Relaxed structures from a DFT study of these cases:
- (cyclopentadienyl)tris(dimethylamido)hafnium adsorbed on a full inhibitor layer of (dimethylamino)dimethyl(octyl)silane (bound by SiMe2(nOct)(NMe2) → SiC12H28N* + ½ H2; 1.3 per nm²) on bare Cu(111)
- the reaction HfCp(NMe2)3 → C11H22HfN3* + H* (by C-H scission; HfCp(NMe2)3 = (cyclopentadienyl)tris(dimethylamido)hafnium) at a full inhibitor layer of (dimethylamino)dimethyl(octyl)silane (bound by SiMe2(nOct)(NMe2) → SiC12H28N* + ½ H2; 1.3 per nm²) on bare Cu(111)
- the reaction HfCp(NMe2)3 → Hf(C5H5)(NMe2)2* + NMe2* (HfCp(NMe2)3 = (cyclopentadienyl)tris(dimethylamido)hafnium) at a full inhibitor layer of (dimethylamino)dimethyl(octyl)silane (bound by SiMe2(nOct)(NMe2) → SiC12H28N* + ½ H2; 1.3 per nm²) on bare Cu(111)
- the reaction [C12H28NSi]* + HfCp(NMe2)3 → NMe2* + [C12H28NSi]Hf(C5H5)(NMe2)2* (HfCp(NMe2)3 = (cyclopentadienyl)tris(dimethylamido)hafnium) at a full inhibitor layer of (dimethylamino)dimethyl(octyl)silane (bound by SiMe2(nOct)(NMe2) → SiC12H28N* + ½ H2; 1.3 per nm²) on bare Cu(111)
- (cyclopentadienyl)tris(dimethylamido)hafnium adsorbed on a full inhibitor layer of (dimethylamino)dimethyl(octyl)silane (bound by SiMe2(nOct)(NMe2) → SiC12H28N* + ½ H2; 1.3 per nm²), less one molecule per cell, on bare Cu(111)
- the reaction HfCp(NMe2)3 → C11H22HfN3* + H* (by C-H scission; HfCp(NMe2)3 = (cyclopentadienyl)tris(dimethylamido)hafnium) at a full inhibitor layer of (dimethylamino)dimethyl(octyl)silane (bound by SiMe2(nOct)(NMe2) → SiC12H28N* + ½ H2; 1.3 per nm²), less one molecule per cell, on bare Cu(111)

They can include metastable forms and reference structures, such as a clean host or a free molecule. Learned potentials proposed many of the starting structures, and made any amorphous part.

A slab (C24Cu108H56N2Si2), relaxed in r2SCAN+rVV10 with the first 54 atoms held:
192
Lattice="13.0813 0 0 -6.5407 11.3288 0 0 0 27.5" pbc="T T F"
Cu 2.907 0 6
Cu 7.267 0 6
Cu 11.628 0 6
Cu 0.727 1.259 6
Cu 5.087 1.259 6
Cu 9.448 1.259 6
Cu -1.454 2.518 6
Cu 2.907 2.518 6
Cu 7.267 2.518 6
Cu 0.727 3.776 6
Cu 5.087 3.776 6
Cu 9.448 3.776 6
Cu -1.454 5.035 6
Cu 2.907 5.035 6
Cu 7.267 5.035 6
Cu -3.634 6.294 6
Cu 0.727 6.294 6
Cu 5.087 6.294 6
Cu -1.454 7.553 6
Cu 2.907 7.553 6
Cu 7.267 7.553 6
Cu -3.634 8.811 6
Cu 0.727 8.811 6
Cu 5.087 8.811 6
Cu -5.814 10.07 6
Cu -1.453 10.07 6
Cu 2.907 10.07 6
Cu 1.454 0 8.055
Cu 5.814 0 8.055
Cu 10.174 0 8.055
Cu -0.727 1.259 8.055
Cu 3.634 1.259 8.055
Cu 7.994 1.259 8.055
Cu 1.454 2.518 8.055
Cu 5.814 2.518 8.055
Cu 10.174 2.518 8.055
Cu -0.727 3.776 8.055
Cu 3.634 3.776 8.055
Cu 7.994 3.776 8.055
Cu -2.907 5.035 8.055
Cu 1.454 5.035 8.055
Cu 5.814 5.035 8.055
Cu -0.727 6.294 8.055
Cu 3.634 6.294 8.055
Cu 7.994 6.294 8.055
Cu -2.907 7.553 8.055
Cu 1.454 7.553 8.055
Cu 5.814 7.553 8.055
Cu -5.087 8.811 8.055
Cu -0.727 8.811 8.055
Cu 3.634 8.811 8.055
Cu -2.907 10.07 8.055
Cu 1.454 10.07 8.055
Cu 5.814 10.07 8.055
Cu 2.169 1.248 10.072
Cu 6.535 1.246 10.083
Cu 10.892 1.248 10.096
Cu -0.013 2.508 10.083
Cu 4.352 2.511 10.087
Cu 8.716 2.508 10.092
Cu 2.183 3.789 10.135
Cu 6.532 3.772 10.094
Cu 10.884 3.762 10.088
Cu -0.016 5.02 10.078
Cu 8.695 5.028 10.111
Cu -2.176 6.296 10.108
Cu 2.191 6.264 10.12
Cu 6.527 6.276 10.095
Cu -0.006 7.548 10.084
Cu 4.375 7.514 10.124
Cu -4.351 7.561 10.131
Cu -2.203 8.8 10.137
Cu 2.159 8.798 10.106
Cu 6.532 8.797 10.077
Cu -4.358 10.044 10.118
Cu -0.01 10.057 10.097
Cu 4.352 10.057 10.082
Cu -2.169 11.285 10.12
Cu 2.176 11.319 10.089
Cu 6.531 11.321 10.08
Cu 4.335 5.033 10.154
Cu 2.899 0.012 12.086
Cu 7.285 0.007 12.11
Cu 0.706 1.248 12.113
Cu 5.088 1.23 12.107
Cu 9.444 1.249 12.137
Cu 2.89 2.482 12.102
Cu 7.27 2.493 12.117
Cu 11.603 2.501 12.14
Cu 0.678 3.737 12.108
Cu 5.081 3.717 12.107
Cu 9.43 3.762 12.143
Cu -1.475 5 12.125
Cu 0.717 6.245 12.066
Cu 9.438 6.273 12.116
Cu -1.465 7.51 12.145
Cu 2.901 7.545 12.099
Cu 7.256 7.566 12.086
Cu 5.083 8.812 12.102
Cu 2.904 10.066 12.118
Cu 7.22 10.081 12.095
Cu 5.069 11.326 12.129
Cu 7.257 5.027 12.173
Cu 0.736 8.796 12.161
Cu -1.423 10.022 12.222
Cu 5.108 6.258 12.252
Cu -3.681 8.852 12.323
Cu 2.867 5.004 12.36
C -0.825 8.726 13.868
C 5.706 5.555 14.074
H -1.037 7.643 14.052
H 0.208 8.845 14.247
H 5.934 4.493 14.26
H 3.131 8.015 14.36
H 4.534 0.597 14.479
H 6.57 6.103 14.473
H 5.525 8.558 14.464
H 2.244 2.904 14.561
N 2.858 4.928 14.596
N -3.646 9.18 14.599
H -5.583 10.011 14.63
H 0.407 11.185 14.643
H 6.435 2.261 14.727
H 3.99 3.135 14.733
H 0.758 4.772 14.737
H 1.373 6.431 14.743
H 7.959 7.686 14.677
H -4.283 11.205 14.652
H 8.767 1.525 14.863
H -3.473 7.077 14.851
H 3.639 10.366 14.902
C 3.014 3.526 15.032
C -4.587 10.227 15.032
H 5.331 10.768 15.018
C 1.563 5.418 15.103
C -4.143 7.897 15.12
Si -1.955 9.519 15.111
H 8.202 3.999 15.189
Si 4.25 5.929 15.156
C 3.719 7.725 15.248
C 4.904 0.021 15.34
C 4.907 8.685 15.369
C 6.405 0.27 15.509
C 4.544 10.169 15.494
C 6.783 1.737 15.632
C 8.287 1.931 15.765
H 9.774 3.495 15.764
C 8.7 3.386 15.954
H 2.914 3.435 16.123
H 3.04 7.83 16.101
H -4.664 10.272 16.129
H 4.359 0.386 16.221
H 1.534 5.416 16.203
H -4.255 7.927 16.211
H 5.555 8.397 16.21
H 0.241 11.059 16.388
H 6.249 2.183 16.48
H 8.655 1.332 16.607
H 7.874 5.9 16.698
H -1.756 7.62 16.738
C -1.682 8.708 16.786
H 10.755 0.442 16.872
C 4.644 5.424 16.926
C 4.345 10.683 16.917
H 5.09 4.429 16.984
H 2.279 10.101 16.998
H 9.563 5.706 17.122
H -0.679 8.95 17.148
C 8.375 3.93 17.341
H 5.367 6.13 17.345
C 8.545 5.438 17.432
H -2.396 9.06 17.537
H 5.261 10.512 17.498
H 7.343 3.68 17.614
H 3.761 5.442 17.572
C 3.156 10.082 17.659
H 3.346 9.026 17.883
H 9.014 3.436 18.084
H 9.186 0.544 18.734
C 8.26 6.002 18.815
H 8.361 7.09 18.837
H 0.751 10.257 18.991
C 2.825 10.812 18.953
H 7.244 5.755 19.135
H 8.948 5.59 19.558
H 3.693 10.785 19.622
C 1.61 10.241 19.674
H 1.792 9.187 19.909
H 7.577 0.719 20.722
C 1.267 11.004 20.946
H 0.404 10.573 21.456
H 2.106 10.995 21.645

A slab (C35Cu108H79HfN5Si2, net moment 0.6 μB), relaxed in r2SCAN+rVV10 with the first 54 atoms held:
230
Lattice="13.0813 0 0 -6.5407 11.3288 0 0 0 30" pbc="T T F"
Cu 2.907 0 6
Cu 7.267 0 6
Cu 11.628 0 6
Cu 0.727 1.259 6
Cu 5.087 1.259 6
Cu 9.448 1.259 6
Cu -1.454 2.518 6
Cu 2.907 2.518 6
Cu 7.267 2.518 6
Cu 0.727 3.776 6
Cu 5.087 3.776 6
Cu 9.448 3.776 6
Cu -1.454 5.035 6
Cu 2.907 5.035 6
Cu 7.267 5.035 6
Cu -3.634 6.294 6
Cu 0.727 6.294 6
Cu 5.087 6.294 6
Cu -1.454 7.553 6
Cu 2.907 7.553 6
Cu 7.267 7.553 6
Cu -3.634 8.811 6
Cu 0.727 8.811 6
Cu 5.087 8.811 6
Cu -5.814 10.07 6
Cu -1.453 10.07 6
Cu 2.907 10.07 6
Cu 1.454 0 8.056
Cu 5.814 0 8.056
Cu 10.174 0 8.056
Cu -0.727 1.259 8.056
Cu 3.634 1.259 8.056
Cu 7.994 1.259 8.056
Cu 1.454 2.518 8.056
Cu 5.814 2.518 8.056
Cu 10.174 2.518 8.056
Cu -0.727 3.776 8.056
Cu 3.634 3.776 8.056
Cu 7.994 3.776 8.056
Cu -2.907 5.035 8.056
Cu 1.454 5.035 8.056
Cu 5.814 5.035 8.056
Cu -0.727 6.294 8.056
Cu 3.634 6.294 8.056
Cu 7.994 6.294 8.056
Cu -2.907 7.553 8.056
Cu 1.454 7.553 8.056
Cu 5.814 7.553 8.056
Cu -5.087 8.811 8.056
Cu -0.727 8.811 8.056
Cu 3.634 8.811 8.056
Cu -2.907 10.07 8.056
Cu 1.454 10.07 8.056
Cu 5.814 10.07 8.056
Cu 13.071 0 10.094
Cu 2.159 1.245 10.082
Cu 6.539 1.249 10.086
Cu 10.898 1.252 10.108
Cu -0.013 2.503 10.058
Cu 4.352 2.504 10.07
Cu 8.716 2.507 10.095
Cu 2.176 3.784 10.138
Cu 6.538 3.769 10.09
Cu 10.893 3.756 10.105
Cu -0.014 5.009 10.087
Cu 8.707 5.027 10.096
Cu -2.175 6.301 10.107
Cu 2.191 6.265 10.112
Cu 6.527 6.274 10.095
Cu 4.372 7.519 10.117
Cu -4.359 7.559 10.137
Cu -0.009 7.552 10.082
Cu -2.205 8.803 10.145
Cu 2.156 8.801 10.103
Cu 6.53 8.794 10.081
Cu -4.36 10.041 10.118
Cu -0.013 10.061 10.101
Cu 4.348 10.053 10.081
Cu -2.169 11.286 10.123
Cu 2.173 11.322 10.087
Cu 4.344 5.038 10.156
Cu 7.284 0.016 12.116
Cu 5.095 1.223 12.105
Cu 9.441 1.255 12.146
Cu 2.921 2.471 12.078
Cu 7.269 2.499 12.142
Cu 0.678 3.733 12.13
Cu 5.098 3.712 12.082
Cu -1.485 5.025 12.127
Cu 7.269 5.009 12.142
Cu 0.717 6.25 12.058
Cu 9.435 6.267 12.111
Cu 2.89 7.555 12.091
Cu 7.243 7.553 12.101
Cu 5.072 8.824 12.107
Cu 2.894 10.075 12.116
Cu 7.224 10.075 12.101
Cu -3.644 11.326 12.093
Cu 5.056 11.307 12.13
Cu 0.71 1.24 12.165
Cu 11.608 2.497 12.186
Cu 9.434 3.756 12.15
Cu -1.458 7.52 12.156
Cu 0.729 8.804 12.154
Cu -1.429 10.022 12.241
Cu 2.885 5.01 12.309
Cu 5.111 6.279 12.253
Cu -3.686 8.83 12.32
H 0.006 2.488 13.115
C -0.83 8.784 13.924
H -0.984 7.692 14.093
C 5.652 6.073 14.179
H 2.725 8.063 14.311
H 0.196 8.963 14.292
H 6.22 5.164 14.417
H 4.319 0.616 14.459
H 2.608 2.829 14.454
N 2.898 4.924 14.515
H 6.258 6.922 14.515
H 4.954 8.963 14.518
H 4.295 3.336 14.616
H 0.855 4.431 14.619
H 8.208 7.285 14.621
N -3.664 9.014 14.636
H 6.771 0.088 14.729
H 1.192 6.164 14.7
H 7.384 9.566 14.723
H -3.156 6.961 14.792
H -4.57 10.922 14.759
H 6.183 2.44 14.878
C 3.275 3.562 14.929
H -2.115 4.718 14.916
C 1.545 5.18 15.018
Si 4.089 6.123 15.139
C -3.955 7.644 15.092
Si -2.021 9.539 15.126
C -4.731 9.902 15.117
H 10.751 2.598 15.227
C 3.295 7.816 15.223
H 2.872 10.452 15.163
C 4.69 0.065 15.335
H 8.499 1.878 15.344
H -0.649 2.089 15.324
C 4.35 8.905 15.438
H 4.502 11.045 15.35
C 6.162 0.416 15.586
C 3.797 10.298 15.736
C 6.416 1.898 15.807
H 7.736 4.291 15.754
C -1.526 4.835 15.824
C 11.597 2.486 15.912
H 3.195 3.444 16.019
H 2.563 7.808 16.038
H 1.511 5.118 16.119
H -1.237 5.827 16.143
H 4.085 0.385 16.194
C 7.862 2.183 16.184
H -4.08 7.596 16.183
H 5.052 8.619 16.236
H -4.791 9.905 16.218
C 8.133 3.639 16.544
N -1.12 3.778 16.514
H -0.005 11.191 16.458
H 2.135 1.491 16.623
H 5.731 2.273 16.578
H 9.213 3.823 16.559
H 11.335 1.769 16.692
C 4.369 5.645 16.94
H -1.797 7.76 16.887
C -1.735 8.849 16.859
H 8.14 1.548 17.036
H 5.045 4.795 17.033
H 0.477 1.324 17.21
H -0.744 9.132 17.222
H 1.616 9.63 17.246
C 3.547 10.584 17.214
H 9.779 0.301 17.312
H 3.426 5.373 17.421
H 7.3 6.128 17.41
C 1.516 1.467 17.528
H 4.804 6.481 17.495
H 0.392 6.76 17.514
H -2.468 9.238 17.574
H 4.495 10.497 17.763
H 6.488 3.84 17.94
C 7.56 4.056 17.893
C 2.494 9.715 17.899
H 2.873 8.695 18.036
H 1.797 0.575 18.107
H 3.767 2.776 18.076
H 8.856 5.752 18.114
C 7.783 5.531 18.193
N 1.67 2.679 18.327
Hf -0.081 3.687 18.422
C 0.253 6.213 18.435
H 8.011 3.447 18.686
H -1.964 6.197 18.687
H 10.203 3.469 18.813
C 3.007 2.759 18.871
H 9.825 1.761 19.022
H 2.337 5.748 19.042
C -0.987 5.926 19.06
H 1.611 11.267 19.092
C 1.279 5.684 19.244
C 2.061 10.277 19.248
N -1.223 2.267 19.302
C 10.448 2.58 19.405
H 0.208 9.191 19.364
H 3.224 1.885 19.502
H 3.133 3.656 19.476
H 6.192 5.75 19.643
C 7.264 5.948 19.561
H 11.671 0.226 19.793
H 7.423 7.011 19.751
H 2.947 10.446 19.875
H 0.208 0.918 20.018
C 1.077 9.392 20.001
C 12.222 1.123 20.107
H 1.538 8.416 20.19
C -0.721 5.219 20.257
H 10.137 2.773 20.445
C 0.682 5.06 20.364
H 7.764 5.387 20.356
H -1.458 4.848 20.953
H 0.117 10.965 21.143
H 11.993 1.287 21.171
H 1.203 4.546 21.159
C 0.617 10.008 21.315
H -0.082 9.356 21.842
H 1.465 10.196 21.978

A slab (C24Cu108H56N2Si2), relaxed in r2SCAN+rVV10 with the first 54 atoms held:
192
Lattice="13.0813 0 0 -6.5407 11.3288 0 0 0 27.5" pbc="T T F"
Cu 2.907 0 6
Cu 7.267 0 6
Cu 11.628 0 6
Cu 0.727 1.259 6
Cu 5.087 1.259 6
Cu 9.448 1.259 6
Cu -1.454 2.518 6
Cu 2.907 2.518 6
Cu 7.267 2.518 6
Cu 0.727 3.776 6
Cu 5.087 3.776 6
Cu 9.448 3.776 6
Cu -1.454 5.035 6
Cu 2.907 5.035 6
Cu 7.267 5.035 6
Cu -3.634 6.294 6
Cu 0.727 6.294 6
Cu 5.087 6.294 6
Cu -1.454 7.553 6
Cu 2.907 7.553 6
Cu 7.267 7.553 6
Cu -3.634 8.811 6
Cu 0.727 8.811 6
Cu 5.087 8.811 6
Cu -5.814 10.07 6
Cu -1.453 10.07 6
Cu 2.907 10.07 6
Cu 1.454 0 8.055
Cu 5.814 0 8.055
Cu 10.174 0 8.055
Cu -0.727 1.259 8.055
Cu 3.634 1.259 8.055
Cu 7.994 1.259 8.055
Cu 1.454 2.518 8.055
Cu 5.814 2.518 8.055
Cu 10.174 2.518 8.055
Cu -0.727 3.776 8.055
Cu 3.634 3.776 8.055
Cu 7.994 3.776 8.055
Cu -2.907 5.035 8.055
Cu 1.454 5.035 8.055
Cu 5.814 5.035 8.055
Cu -0.727 6.294 8.055
Cu 3.634 6.294 8.055
Cu 7.994 6.294 8.055
Cu -2.907 7.553 8.055
Cu 1.454 7.553 8.055
Cu 5.814 7.553 8.055
Cu -5.087 8.811 8.055
Cu -0.727 8.811 8.055
Cu 3.634 8.811 8.055
Cu -2.907 10.07 8.055
Cu 1.454 10.07 8.055
Cu 5.814 10.07 8.055
Cu 2.172 1.25 10.085
Cu 6.544 1.227 10.117
Cu 10.89 1.247 10.097
Cu -0.005 2.502 10.09
Cu 4.352 2.508 10.084
Cu 8.713 2.505 10.088
Cu 2.186 3.79 10.144
Cu 6.527 3.776 10.092
Cu 10.888 3.762 10.092
Cu -0.015 5.012 10.086
Cu 8.688 5.023 10.123
Cu -2.194 6.272 10.079
Cu 2.183 6.26 10.117
Cu 6.529 6.279 10.105
Cu -0.009 7.537 10.071
Cu 4.377 7.514 10.116
Cu 8.717 7.536 10.086
Cu -2.173 8.818 10.13
Cu 2.178 8.808 10.075
Cu 6.538 8.799 10.082
Cu -4.365 10.06 10.087
Cu -0.023 10.073 10.137
Cu 4.33 10.065 10.106
Cu -2.178 11.294 10.132
Cu 2.164 11.322 10.09
Cu 6.535 11.317 10.089
Cu 4.334 5.04 10.153
Cu 0.714 1.247 12.137
Cu 5.072 1.246 12.106
Cu 9.457 1.274 12.12
Cu 2.89 2.486 12.12
Cu 7.269 2.514 12.097
Cu 11.615 2.505 12.142
Cu 0.693 3.748 12.123
Cu 5.068 3.725 12.097
Cu 9.434 3.769 12.144
Cu -1.472 5.005 12.131
Cu 0.695 6.261 12.093
Cu 9.442 6.278 12.128
Cu -1.475 7.503 12.089
Cu 2.912 7.539 12.072
Cu 7.278 7.571 12.11
Cu 0.719 8.736 12.059
Cu -3.658 8.792 12.114
Cu 5.088 8.82 12.083
Cu 7.261 10.066 12.128
Cu -3.662 11.318 12.12
Cu 5.089 11.325 12.118
Cu 7.251 5.028 12.205
Cu 2.878 10.067 12.159
Cu 0.752 11.308 12.215
Cu 5.132 6.268 12.254
Cu -1.462 10.046 12.34
Cu 2.883 5.038 12.369
C 1.586 10.817 14.011
C 5.854 5.676 14.09
H 3.527 8.295 14.235
H 2.071 9.856 14.239
H 6.082 4.622 14.316
H 8.811 0.261 14.392
H 6.716 6.252 14.453
H -1.725 7.836 14.467
H 4.573 10.628 14.469
H 5.192 1.569 14.623
N 2.962 5.189 14.623
H 0.002 8.2 14.574
H 5.98 8.662 14.564
N -1.261 9.901 14.569
H 6.876 1.987 14.695
H 2.238 3.203 14.698
H 1.586 6.783 14.726
H -3.335 9.573 14.713
H 3.995 3.353 14.822
H 0.856 5.174 14.763
C -0.985 8.499 14.935
H -2.859 11.267 14.866
H -0.323 0.747 15.114
C 3.048 3.805 15.124
C 1.703 5.772 15.116
Si 4.406 6.145 15.149
C -2.579 10.247 15.132
Si 0.105 10.956 15.122
C 6.097 1.422 15.229
C 4.017 7.98 15.17
C 5.27 8.835 15.388
C 4.983 10.333 15.448
H -5.959 10.638 15.519
C 6.21 11.197 15.769
H 3.295 8.172 15.976
H -1.032 8.35 16.022
H 2.971 3.773 16.22
H 1.672 5.801 16.216
H -2.593 10.138 16.226
H 4.184 10.528 16.176
H 5.791 8.519 16.299
H 5.807 3.107 16.53
C 5.905 2.021 16.625
H 1.156 9.374 16.727
H 3.791 1.619 16.79
C 0.634 10.33 16.82
C 4.702 5.763 16.968
C 12.809 0.336 17.221
H 6.807 1.861 17.227
H 5.085 4.763 17.161
H 1.342 11.038 17.26
H 0.602 0.984 17.362
H 11.93 0.963 17.421
C 4.704 1.472 17.382
H 5.434 6.471 17.364
H 4.817 0.39 17.485
H -0.184 10.194 17.533
H 3.784 5.888 17.551
H 5.474 9.854 18.084
H 7.225 9.947 18.098
C 6.313 10.54 18.248
H 4.357 3.167 18.66
C 4.528 2.09 18.762
H -3.224 10.787 18.786
H 2.431 1.722 19.067
H 5.465 1.988 19.321
C 3.378 1.479 19.563
H -1.867 8.768 19.648
C 6.259 11.035 19.688
H -0.928 11.086 19.744
C -3.078 11.293 19.75
H 11.867 0.261 19.838
H 0.527 0.425 19.856
C -1.777 10.808 20.377
H -3.913 10.967 20.379
H 3.338 1.958 20.548
H 5.532 9.193 20.568
C -1.766 9.301 20.597
H 7.286 9.345 20.577
C 6.353 9.902 20.7
H -0.841 8.967 21.069
H -2.598 8.993 21.235
H -1.624 11.325 21.332
H 6.315 10.268 21.727

A slab (C35Cu108H79HfN5Si2), relaxed in r2SCAN+rVV10 with the first 54 atoms held:
230
Lattice="13.0813 0 0 -6.5407 11.3288 0 0 0 30" pbc="T T F"
Cu 2.907 0 6
Cu 7.267 0 6
Cu 11.628 0 6
Cu 0.727 1.259 6
Cu 5.087 1.259 6
Cu 9.448 1.259 6
Cu -1.454 2.518 6
Cu 2.907 2.518 6
Cu 7.267 2.518 6
Cu 0.727 3.776 6
Cu 5.087 3.776 6
Cu 9.448 3.776 6
Cu -1.454 5.035 6
Cu 2.907 5.035 6
Cu 7.267 5.035 6
Cu -3.634 6.294 6
Cu 0.727 6.294 6
Cu 5.087 6.294 6
Cu -1.454 7.553 6
Cu 2.907 7.553 6
Cu 7.267 7.553 6
Cu -3.634 8.811 6
Cu 0.727 8.811 6
Cu 5.087 8.811 6
Cu -5.814 10.07 6
Cu -1.453 10.07 6
Cu 2.907 10.07 6
Cu 1.454 0 8.056
Cu 5.814 0 8.056
Cu 10.174 0 8.056
Cu -0.727 1.259 8.056
Cu 3.634 1.259 8.056
Cu 7.994 1.259 8.056
Cu 1.454 2.518 8.056
Cu 5.814 2.518 8.056
Cu 10.174 2.518 8.056
Cu -0.727 3.776 8.056
Cu 3.634 3.776 8.056
Cu 7.994 3.776 8.056
Cu -2.907 5.035 8.056
Cu 1.454 5.035 8.056
Cu 5.814 5.035 8.056
Cu -0.727 6.294 8.056
Cu 3.634 6.294 8.056
Cu 7.994 6.294 8.056
Cu -2.907 7.553 8.056
Cu 1.454 7.553 8.056
Cu 5.814 7.553 8.056
Cu -5.087 8.811 8.056
Cu -0.727 8.811 8.056
Cu 3.634 8.811 8.056
Cu -2.907 10.07 8.056
Cu 1.454 10.07 8.056
Cu 5.814 10.07 8.056
Cu 6.556 1.226 10.123
Cu 10.889 1.234 10.074
Cu 2.182 1.251 10.077
Cu 0.005 2.495 10.067
Cu 4.37 2.523 10.107
Cu 8.732 2.524 10.115
Cu 2.187 3.786 10.122
Cu 6.523 3.766 10.091
Cu 10.896 3.773 10.131
Cu -0.048 5.011 10.124
Cu 8.707 5.01 10.115
Cu -2.186 6.26 10.104
Cu 2.175 6.257 10.103
Cu 6.525 6.28 10.104
Cu -0.009 7.545 10.064
Cu 4.378 7.504 10.117
Cu 8.71 7.552 10.06
Cu -2.18 8.822 10.118
Cu 2.177 8.804 10.072
Cu 6.532 8.805 10.08
Cu -4.369 10.067 10.085
Cu -0.021 10.076 10.137
Cu 4.329 10.054 10.103
Cu -2.175 11.304 10.123
Cu 2.162 11.314 10.089
Cu 6.537 11.311 10.084
Cu 4.335 5.027 10.155
Cu 0.735 1.225 12.128
Cu 5.093 1.252 12.11
Cu 9.472 1.254 12.096
Cu 11.659 2.428 12.062
Cu 2.906 2.481 12.106
Cu 7.291 2.503 12.104
Cu 0.693 3.726 12.087
Cu 7.27 5.025 12.126
Cu 0.673 6.277 12.079
Cu 9.395 6.35 12.054
Cu -1.477 7.536 12.082
Cu 2.909 7.529 12.062
Cu 7.253 7.576 12.111
Cu 0.72 8.746 12.061
Cu -3.666 8.814 12.112
Cu 5.08 8.792 12.096
Cu 7.261 10.059 12.135
Cu -3.651 11.32 12.114
Cu 5.094 11.287 12.114
Cu 5.083 3.751 12.175
Cu 9.463 3.766 12.238
Cu 2.89 10.052 12.166
Cu 0.768 11.302 12.247
Cu -1.473 5.025 12.338
Cu 2.826 5.027 12.304
Cu 5.102 6.233 12.274
Cu -1.455 10.058 12.303
N -2.502 4.429 14.012
C 1.588 10.684 14.038
C 5.535 5.146 14.053
H 5.5 4.048 14.206
H 1.997 9.679 14.235
H 9.376 6.141 14.294
H 3.779 8.134 14.327
H 8.883 0.061 14.422
H -1.277 2.747 14.359
H 6.536 5.445 14.395
H 1.617 6.99 14.504
H -1.958 7.939 14.509
H 1.501 3.399 14.614
N 2.656 5.164 14.597
H -3.38 9.81 14.646
N -1.288 9.935 14.628
H 5.197 10.191 14.617
C 9.659 5.18 14.746
H 0.586 5.568 14.708
H -0.212 8.116 14.681
H 3.785 0.124 14.767
H 5.342 1.633 14.757
H 3.235 3.138 14.789
C 10.993 3.318 14.824
H 6.243 7.983 14.772
H -0.014 0.898 14.874
H 7.036 1.932 14.917
C 1.54 6.023 15.006
C -1.172 8.52 15.008
H 10.172 2.624 15.063
C 2.411 3.797 15.079
H 8.764 4.631 15.074
C -2.588 10.424 15.09
Si 4.225 5.83 15.159
H -5.49 9.914 15.178
Si 0.135 10.892 15.163
C 4.156 7.698 15.264
C 6.207 1.374 15.381
H 1.575 0.802 15.582
C 5.534 8.296 15.555
C 5.524 9.817 15.6
C 0.521 0.569 15.776
H -1.708 3.711 15.809
H -2.886 5.492 15.792
C 6.908 10.382 15.898
H 1.53 6.193 16.094
H 3.45 7.993 16.053
H -1.275 8.379 16.095
H 2.294 3.761 16.174
H -2.682 10.374 16.186
H 4.77 10.148 16.32
H 11.089 0.99 16.49
H 5.925 7.906 16.507
H 0.282 2.45 16.744
C 6.007 1.87 16.817
H 6.072 2.962 16.823
H 0.957 9.178 16.794
H 3.85 1.871 16.931
H 8.83 2.713 16.946
H 7.355 4.953 16.89
H 8.428 7.307 16.897
H -3.793 8.834 16.901
H 7.238 10.058 16.896
C 0.67 10.232 16.857
C 0.071 1.399 16.976
C 4.364 5.297 16.968
H 4.466 4.22 17.091
H -0.577 5.99 17.158
H 1.561 10.783 17.177
C 11.675 1.264 17.373
H 6.834 1.53 17.45
H 4.59 0.396 17.513
C 4.705 1.484 17.503
H 0.553 4.692 17.537
H 3.47 5.611 17.52
H 5.219 5.773 17.456
C -4.082 7.991 17.535
H -0.081 10.336 17.645
H 11.309 2.245 17.682
C 7.931 4.597 17.734
H 0.699 1.152 17.844
C 8.711 3.411 17.763
Hf -2.818 5.347 17.925
C -0.116 5.428 17.996
N -2.912 7.345 18.105
H -4.757 8.372 18.315
H -1.855 9.15 18.345
H 5.3 10.623 18.293
C 11.41 0.274 18.502
H 0.49 6.157 18.553
H 10.338 0.131 18.67
H 2.597 0.012 18.78
N -1.131 4.793 18.824
C 4.657 2.014 18.934
H 4.958 3.068 18.934
C -2.148 8.263 18.922
H 2.553 2.452 19.031
C 9.295 3.306 19.041
C 8.047 5.23 18.991
H 7.586 6.164 19.278
H -1.245 7.787 19.304
H 11.85 0.627 19.439
H 9.952 2.518 19.374
H 0.016 3.128 19.404
H 5.411 1.485 19.532
C 3.296 1.884 19.607
H 7.247 9.912 19.724
C 2.811 0.447 19.765
C -0.561 3.952 19.847
C 8.915 4.446 19.793
H -2.741 8.617 19.777
H -2.926 11.166 20.198
H 0.803 1.022 20.254
H -1.344 3.528 20.474
H 0.123 4.521 20.491
C 1.569 0.341 20.642
H 3.338 2.352 20.598
C -5.537 10.26 20.716
H 9.22 4.673 20.804
H -4.794 9.559 21.105
H 6.665 10.207 21.362
H 1.81 0.703 21.648
